compound, system, theory, remark, result
amorphous In-Ga-Zn-O (In:Ga:Zn = 3:2:1), "In atom (bonded to 6 O; 3.97 Å from the defect) at an O vacancy holding one H (charge -1; as H on metal; the missing O was bonded to 1 In, 1 Ga and 1 Zn; nearest metals In at 1.9 Å, Ga at 2.0 Å, Zn at 2.4 Å, In at 2.5 Å and Ga at 3.0 Å)", LAK on r2SCAN geometries, "such values missed their lab check, which had only other elements; a learned potential made the glass; it may ionize in a larger cell; metals trap two of the electrons, and in HSE06 such forms are almost never as stable as charge +1; includes a lasting rearrangement of the glass; the sign means little, as η is near 1", C_Q(¹¹⁵In) -209 MHz
amorphous oxide of In and Ga in the atomic ratio 2:1, "In atom (bonded to 5 O; to 6 O without the defect; 2.23 Å from the defect) at an O vacancy (charge 0; the missing O was bonded to 4 In; nearest metals In at 1.6 Å, In at 2.2 Å, In at 2.2 Å, In at 2.6 Å and In at 3.6 Å)", r2SCAN meta-GGA, "such values missed their lab check, which had only other elements; a learned potential made the glass", C_Q(¹¹⁵In) 250 MHz; quadrupolar asymmetry parameter ηQ 0.68
amorphous oxide of In and Zn in the atomic ratio 2:1, "In atom (bonded to 5 O and 1 H; to 5 O without the defect; 1.82 Å from the defect) at interstitial H (charge -1; as H on metal; nearest metals In at 1.8 Å, In at 1.8 Å, In at 3.2 Å, In at 3.5 Å and In at 3.6 Å)", LAK on r2SCAN geometries, "such values missed their lab check, which had only other elements; a learned potential made the glass; usually not the lowest form at this charge; includes a lasting rearrangement of the glass", C_Q(¹¹⁵In) 192 MHz
amorphous oxide of In and Zn in the atomic ratio 5:1, "In atom (bonded to 5 O at 2.01 to 2.26 Å), defect-free, melt-quenched sample 5", HSE06 on r2SCAN geometries, "such values missed their lab check, which had only other elements; a learned potential made the glass; the sign means little, as η is near 1", C_Q(¹¹⁵In) 260 MHz